When Al7Ga (Fm-3m) is calculated with PET-OMat-S (machine-learned potential), the energy of mixing from Al and Ga in the Fm-3m structure is 10.17 meV/atom.